DFT results

SevenNet-l3i5 (machine-learned potential) predicts that Ca4La3YIr4Zn4 [#5] has a mean atomic volume of 24.6 Å³/atom.
PET-OMat-S (machine-learned potential) gives CdHgTe2 [#43] a mean atomic volume of 36.7 Å³/atom.